Simulation summary

r²SCAN+rVV10 predicts that the clean Au(111) surface after uptake of 3.4 O atoms/nm² (0.87 nm² surface cell) (remark: a rebuilt layer, which a real surface needn't reach; from a provisional projection) has a bond-averaged O-Au ICOHP for added O atoms with Au coordination number 3 of -2.79 eV and an ICOBI bond index of the O–Au bonds, averaged over added O with Au coordination number 3 of 0.38.